We ran hybrid DFT (HSE06) on a sheet of SnO2 and found that its calculated minimum direct band gap is 4.733 eV.

When Cd2SeTe (#160) is calculated with B3LYP, the calculated minimum direct band gap is 1.228 eV.